DFT results

tetragonal Ti2ZrCN2(110) [I4mm, no. 107], 8.7 Å film / DFT (LDA) / DOS within ~0.2 eV of E_F: 0.270 states/eV per atom